First-principles data

* surface-hydroxylated m-ZrO2(-111) (4.5 OH_br/nm²), S atom (bonded to 2 H, and to Zr of the surface; donating an H bond to O) of intact adsorbed H2S, coverage 0.75 per nm²: r2SCAN ΔSCF on r2SCAN+rVV10 geometries (remark: its lab check passed, but had no case like this; at best metastable, as a reacted form is lower) core-level S 2p3/2 binding energy (from the vacuum level of the adsorbate-free surface, calibrated to one measured line) 168.69 eV
* amorphous Al2O3 film on amorphous InGaZnO4, added S atom (bonded to 1 Ga at 2.25 Å and 3 In at 2.55 to 2.77 Å; 1.6 Å into the amorphous InGaZnO4 from the interface) at an O vacancy with added S (charge 0; 1.6 Å into the amorphous InGaZnO4 from the interface) in a stack: HSE06 ΔSCF (remark: atoms' shifts narrowly missed their lab check; one small model of the interface) core-level S 2p3/2 binding energy (from the valence band maximum of amorphous InGaZnO4, calibrated to one measured line) 158.92 eV